r2SCAN+rVV10+SOC run on Al8CuRh2 (space group C2/m), neutral Cu(Rh) defect, 33-atom host supercell finished: DOS within ~0.4 eV of E_F = 0.253 states/eV per atom
r²SCAN run on HfSnO4 (space group I-4m2), neutral O vacancy (next to 1 Hf and 2 Sn), 30-atom cell finished: calculated maximum bandgap in the neighbourhood of the Fermi energy = 2.193 eV, calculated energy gap between occupied and unoccupied states = 2.193 eV
BEEF-vdW run on MgCo2O3 (space group Immm) (remark: not the ground state) finished: DOS within ~0.4 eV of E_F = 0.910 states/eV per atom, maximum local spin moment = 2.577 μB
r²SCAN run on Ga3PdLa3Ge2 (space group P-62m), Bi(Ge) defect, x_Bi = 25% finished: lattice parameter a = 7.442 Å, c-axis lattice parameter = 4.446 Å, average distance from the dopant site to its 9 nearest neighbors = 3.216 Å, lattice volume change on a per-atom basis = 3.971 %
AM05 run on Al2RhRu2Nb (space group P4mm), Ag(Ru) defect (14-fold site), 1 in every 8 substituted (remark: doubtful: it includes the strain energy of another functional's geometry) finished: energy of substitution = 1.39 eV
SOGGA11 run on La6PtZn5 (space group C2/m), neutral Pt-on-Zn antisite (next to 8 La), 36-atom cell, from the pure elements (remark: doubtful: it includes the strain energy of another functional's geometry) finished: E_form = -1.77 eV
MS0 run on Ca2Pb3As3O12Cl (space group P63/m) finished: calculated band-gap energy = 3.77 eV
LDA run on β-HgS, Zr(Hg) defect, 1 in every 16 substituted (remark: doubtful: it includes the strain energy of another functional's geometry) finished: energy of substitution = -1.55 eV
GGA-PBEsol run on Fe6Pd (space group C2/m) finished: DOS within ~0.4 eV of E_F = 0.934 states/eV per atom, spin polarisation of the electronic states near the Fermi level = -17.93 %, maximum local spin moment = 2.613 μB
LDA run on MoWS2Se2, As(S) defect (next to 2 Mo and 1 W) in a sheet, 1 in every 12 substituted (remark: doubtful: it includes the strain energy of another functional's geometry) finished: energy of substitution = 2.43 eV
r²SCAN run on V9Mn3Si4 (space group Pm-3m) (remark: doubtful: the cell and its end members may not have kept one structure) finished: mixing energy relative to Mn3Si and V3Si in the Fm-3m structure = 74.49 meV per atom
MACE-MPA-0 (machine-learned potential) run on wolframite-type TaScO4(110), d_slab = 11.0 Å finished: surface energy = 1.33 J/m²